First-principles data

crystal & space group & theory & remark & energy relative to the Pnc2 structure [meV/atom] \\
\hline
AlTaO4 & P2/c & DFT (r2SCAN) & - & -31.42 \\
VOF3 (vanadium oxytrifluoride) & P4_1, #76 & PET-OMAD-S (machine-learned potential) & doubtful: it includes the strain energy of another functional's geometry & -69.69 \\